Computed values

1. AgBrClIn (space group Amm2): DFT-LDA (remark: doubtful) hole eff. mass (directional harmonic avg.) 0.746 m_e
2. ScAlN2 (space group P4/mmm): SCAN volume 10.0 A^3/atom
3. lithium orthothiophosphate (space group I-42m), -0.75% biaxial strain in the (110) plane: GLLB-SC (remark: doubtful) hole eff. mass (directional harmonic avg.) 1.564 m_e
4. CdMnZnS3 (space group Imm2), +1.5% biaxial strain in the (001) plane: GGA-PBEsol (remark: doubtful) hole eff. mass (directional harmonic avg.) 2.328 m_e
5. Fe4Co3Ni (space group Pmm2): EAM (force field) volume 11.3 A^3/atom
6. GeBiSb3Te7 (space group P3m1): DFT-LDA E_form -0.13 eV per atom
7. CsNaNb2O6 (space group P4/mmm): GGA-PBEsol c33 386.3 GPa, c44 86.05 GPa, ν_VRH 0.256, polycrystalline longitudinal elastic wave velocity v_l 7.689 km/s, polycrystalline transverse sound velocity 4.406 km/s, elastic Debye temperature θ_D 619.6 K
8. ZrTl (space group P4/nmm): GGA-PBEsol D(E) averaged from about 0.2 eV below to about 0.2 eV above E_F 1.163 states/eV per atom, average Fermi velocity 3.092 10⁵ m/s